GFN1-xTB (tight binding) gives TiN (titanium mononitride) (uniaxial [001] strain of -1.5%) a strain-induced change in total energy of 1.524 meV/atom and an applied uniaxial stress (σ > 0 for tension) of -4.149 GPa. MEAM (force field) gives MnFe5 (P2/m, monoclinic) ((010) in-plane biaxial strain of +1%) a strain-induced change in total energy of 2.355 meV/atom and an average in-plane normal stress (+ tensile, − compressive) of 3.138 GPa.